Computed values

Task: estimate the r2SCAN+rVV10 result for a loss peak (mostly the Si-O stretch of O bonded to Mg and Si; the lower in wavenumber of 2 such) in the infrared difference spectrum (after less before, reacting groups only, field normal to the surface, 20 cm-1 line width) of the step Mg-O-H* + Hf(NMe2)4 → Mg-O-Hf(NMe2)3* + HNMe2 (earlier: MgCp2 binds at O-H and loses Cp as CpH, then H2O replaces the grafted group's Cp with OH, releasing CpH) on α-cristobalite SiO₂(101) surface with 4.9 single silanol groups per nm² (cell covering 1.6 square nanometres) (remark: not checked against measurements; other bonds also changed, which the equation doesn't show; the product may have lower forms).
Answer: IR band strength lost per cell, taken as that of one line with the same peak amplitude 110 km/mol